{"compound": "amorphous HfSiO4", "system": "reaction Hf-O + HCl → Hf-Cl + H-O of one molecule with one Hf-O bond, at one 2.24 Å bond picked as typical, with the attacked Hf bonded to 6 O, and the leaving O to 1 Si and 2 Hf at angles of 104° and 127° to the bond, in the product", "method": "r2SCAN+rVV10", "remark": "a learned potential made the glass; other bonds change too; the molecule splits at another bond first; the attacked bond doesn't fully break", "distance between the attacked Hf and the leaving O [angstrom]": 2.73, "distance between the attacked Hf and the Cl of the molecule [angstrom]": 2.55, "separation between the incoming molecule's Cl and the transferred H [angstrom]": 3.33, "O(leaving)–H(transferred) distance [angstrom]": 0.98}
{"compound": "vitreous HfO₂", "system": "reaction Hf-O + HF → Hf-F + H-O of one molecule with one Hf-O bond, at one 2.17 Å bond picked as typical, with the attacked Hf bonded to 7 O, and the leaving O to 4 Hf at angles of 101°, 106° and 130° to the bond, in the product", "method": "r2SCAN+rVV10", "remark": "a learned potential made the glass; other bonds change too; the molecule splits at another bond first; the attacked bond doesn't fully break", "distance between the attacked Hf and the leaving O [angstrom]": 2.13, "distance between the attacked Hf and the F of the molecule [angstrom]": 2.07, "separation between the incoming molecule's F and the transferred H [angstrom]": 2.38, "O(leaving)–H(transferred) distance [angstrom]": 0.98}
{"compound": "vitreous Hf₂Si₂O₅N₂", "system": "reaction Hf-O + H2O → Hf-OH + H-O of one molecule with one Hf-O bond, at one 2.36 Å bond picked as typical, with the attacked Hf bonded to 6 O and 1 N, and the leaving O to 3 Hf at angles of 91° and 124° to the bond, in the product", "method": "r2SCAN+rVV10", "remark": "a learned potential made the glass; other bonds change too", "distance between the attacked Hf and the leaving O [angstrom]": 3.14, "distance between the attacked Hf and the O of the molecule [angstrom]": 2.14, "separation between the incoming molecule's O and the transferred H [angstrom]": 1.65, "O(leaving)–H(transferred) distance [angstrom]": 1.00}
{"compound": "vitreous HfAl₂O₅", "system": "reaction Hf-O + H2O → Hf-OH + H-O of one molecule with one Hf-O bond, at one 3.89 Å bond picked for a low transition state and for a low product, with the attacked Hf bonded to 6 O, and the leaving O to 1 Al and 2 Hf at angles of 64°, 67° and 134° to the bond, in the product", "method": "r2SCAN+rVV10", "remark": "a learned potential made the glass; other bonds change too; the molecule falls apart with next to no barrier; the attacked bond doesn't fully break", "distance between the attacked Hf and the leaving O [angstrom]": 3.82, "distance between the attacked Hf and the O of the molecule [angstrom]": 2.18, "separation between the incoming molecule's O and the transferred H [angstrom]": 1.60, "O(leaving)–H(transferred) distance [angstrom]": 1.00}